Within ωB97M-V//ωB97X-D3(BJ), ion-pair production in the gas phase (e + GaF3(CO) → GaF2(CO)⁺ + F⁻ + e) (remark: not checked against measurements) is found to have a 0 K thermochemical threshold energy of 10.18 eV. Within B2GP-PLYP-D3(BJ)//ωB97X-D3(BJ), the gas-phase dissociative electron attachment e⁻ + HfCl3(OSiMe3) → HfCl3⁻ + OSiMe3 (remark: not checked against measurements) is found to have a 0 K thermochemical threshold energy of 5.03 eV. the formation of the AsH2⁺/NH2⁻ ion pair in electron collisions with free AsH2(NH2) molecules was studied in r²SCAN-D4//ωB97X-D3(BJ) (remark: not checked against measurements), where its 0 K thermochemical threshold energy equals 11.64 eV. the gas-phase dissociative ionization e⁻ + Ir(iPr-amd) → Ir + iPr-amd⁺ (rearranged) + 2 e⁻ (iPr-amd: N,N'-diisopropylacetamidinato) was studied in r²SCAN-D4//ωB97X-D3(BJ) (remark: not checked against measurements; includes a large, rough spin-orbit shift), where its 0 K thermochemical threshold energy equals 8.89 eV. Within ωB97M-V//ωB97X-D3(BJ), the process e⁻ + Nb(OH)2 → Nb(OH)⁻ + OH (DEA, gas phase) (remark: not checked against measurements) is found to have a 0 K thermochemical threshold energy of 4.77 eV. Within CCSD(T)//ωB97X-D3(BJ), the gas-phase electron-impact dissociative ionization B(SH)2 + e⁻ → SH⁺ + B(SH) + 2e⁻ (remark: not checked against measurements) is found to have a 0 K thermochemical threshold energy of 13.63 eV. Within CCSD(T)//ωB97X-D3(BJ), the gas-phase dissociative electron attachment e⁻ + Si(tBu)Cl2 → Si(tBu)Cl + Cl⁻ (remark: not checked against measurements) is found to have a 0 K thermochemical threshold energy of -0.14 eV. the gas-phase dissociative ionization e⁻ + WOBr → WBr + O⁺ + 2 e⁻ was studied in ωB97M-V//ωB97X-D3(BJ) (remark: not checked against measurements), where its 0 K thermochemical threshold energy equals 21.22 eV. the gas-phase dissociative ionization e⁻ + c-C3F6 → C3F5 (SMILES F[C]1C(F)(F)C1(F)F) + F⁺ + 2 e⁻ (parent molecule: hexafluorocyclopropane) was studied in PBE0-D3(BJ)//ωB97X-D3(BJ), where its 0 K thermochemical threshold energy equals 22.27 eV. Within CCSD(T)//ωB97X-D3(BJ), the gas-phase DEA channel (CuCl)2 + e⁻ → CuCl⁻ + CuCl (remark: not checked against measurements) is found to have a 0 K thermochemical threshold energy of 1.01 eV. Within CCSD(T)//ωB97X-D3(BJ), gas-phase negative ion formation via e⁻ + SnOF2 → SnF2⁻ + O (remark: not checked against measurements) is found to have a 0 K thermochemical threshold energy of 0.96 eV. Within PBE0-D3(BJ)//ωB97X-D3(BJ), the gas-phase ion-pair formation e⁻ + Ru(CO)3(CNMe) → Ru(CO)2(CNMe)⁻ + CO⁺ + e⁻ (CNMe: methyl isocyanide) (remark: not checked against measurements) is found to have a 0 K thermochemical threshold energy of 14.62 eV. Within r²SCAN-D4//ωB97X-D3(BJ), the dissociative attachment process e + IrO2I2 → I⁻ + IrO2I in the gas phase (remark: not checked against measurements) is found to have a 0 K thermochemical threshold energy of -2.14 eV. Within CCSD(T)//ωB97X-D3(BJ), the gas-phase dissociative electron attachment e⁻ + TaBr4 → TaBr3 + Br⁻ (remark: not checked against measurements; a ground state's spin is unsure) is found to have a 0 K thermochemical threshold energy of 0.51 eV. the gas-phase dissociative ionization e⁻ + PHEt → PH + C2H5⁺ + 2 e⁻ was studied in ωB97M-V//ωB97X-D3(BJ) (remark: not checked against measurements), where its 0 K thermochemical threshold energy equals 10.79 eV. Within CCSD(T)//ωB97X-D3(BJ), ion-pair production in the gas phase (e + RuCl2Br2 → RuClBr2⁺ + Cl⁻ + e) (remark: not checked against measurements; some of this molecule's thresholds have a large triples correction; a ground state's spin is unsure) is found to have a 0 K thermochemical threshold energy of 8.11 eV.